compound; case; method; remark; result
the reaction cyclo[C(C)CHCHCHCH]* + O* → cyclo[C(C)CCHCHCH]* + OH* on Ru(0001); -; harmonic transition-state theory on rev-vdW-DF2; this method missed its lab check on barriers; "log10 of the forward rate constant in site⁻¹ s⁻¹ at 200 °C and unit coverages -4.7; log10 of the forward rate constant in site⁻¹ s⁻¹ at 300 °C and unit coverages -1.5; log10 of the forward rate constant in site⁻¹ s⁻¹ at 400 °C and unit coverages 0.7; log10 k_b (s⁻¹ per site, unit coverages) at 300 °C 6.4"
reaction PhEt* → cyclo[C(CHCH3)CHCHCHCHCH]* + H* on Mo(321); PhEt: ethylbenzene; harmonic transition-state theory on RPBE//rev-vdW-DF2; -; "lg(k_fwd/s⁻¹) at 200 °C 10.8; lg(k_fwd/s⁻¹) at 300 °C 11.2; lg(k_fwd/s⁻¹) at 400 °C 11.5; log10 k_b (s⁻¹ per site, unit coverages) at 300 °C 3.3; log₁₀ of the surface reaction probability per collision from the gas phase at 300 °C -0.1"
CH3NC(CH3)(O)NCH3(ads) → CH3NC(CH3)O(ads) + CH3N(ads) on Rh(111); -; harmonic transition-state theory on r2SCAN+rVV10//rev-vdW-DF2; "the same calculation in rev-vdW-DF2 missed its lab check on barriers; the slab's lower magnetic state isn't used"; "lg(k_fwd/s⁻¹) at 200 °C 11.1; lg(k_fwd/s⁻¹) at 300 °C 11.6; lg(k_fwd/s⁻¹) at 400 °C 11.9; log10 k_b (s⁻¹ per site, unit coverages) at 300 °C -5.7"